Computed values

When BiBa2Sb2 (P4/mbm, No. 127) is calculated with r2SCAN+rVV10, the colour CIELAB (L*) is 73, the colour CIELAB (a*) is 1, the colour CIELAB (b*) is 4 and the colour CIELAB (C*) is 4.
We ran DFT-r2SCAN on Pt2LaCa (Fm-3m, No. 225) and found that its colour CIELAB (L*) is 78, its colour CIELAB (a*) is -3, its colour CIELAB (b*) is 9 and its colour CIELAB (C*) is 9.